hexagonal BiNa$_{6}$H$_{2}$Br (#194) was studied in HSE06 hybrid DFT, where its calculated min. direct gap equals 2.22 eV.

Within r2SCAN+rVV10, tetragonal FeAgBr$_{4}$ (#82) is found to have a magnetic moment per atom of 0.00 Bohr magnetons per atom.

Within r2SCAN+rVV10, trigonal Bi$_{6}$Ca$_{3}$Te$_{2}$Cl$_{8}$ (#164) (nonmagnetic calculation) is found to have a formation enthalpy of -1.49 eV/atom.

hexagonal VCsF$_{3}$ (#194) (transition: Néel) was studied in r2SCAN+U fit to orders, mean field, where its Néel temperature in the mean-field approximation from a fit to the energies of magnetic configurations equals 242 K.

tetragonal SrO$_{2}$ (#139) was studied in HSE06 hybrid DFT, where its calculated min. direct gap equals 4.68 eV.

Within HSE06 hybrid DFT, orthorhombic HfPb$_{2}$F$_{8}$ (#62) is found to have a formation enthalpy of -3.12 eV/atom.

tetragonal CdRbAs (#129) was studied in r2SCAN+rVV10, where its formation enthalpy equals -0.54 eV/atom.

Mn3Ni12Rh8B6 (Fm-3m) was studied in r2SCAN meta-GGA, where its ρ equals 9.25 g/cm3, its energy relative to competing phases equals 24 meV/atom, its cohesive energy (E$_{coh}$) equals 5.32 eV/atom and its Fermi-level density of states equals 0.91 per eV per atom.